DFT results

r²SCAN run on BeAgAuSiS4 (I-4) (remark: doubtful: the cell and its end members may not have kept one structure) finished: energy of mixing from BeAg2SiS4 and BeAu2SiS4 in the I-4 structure = -2.177 meV/atom